{"formula": "Pd5CuSn6", "sg": "P-3m1", "xc": "DFT (r2SCAN)", "volume [Å³ per atom]": 19.8}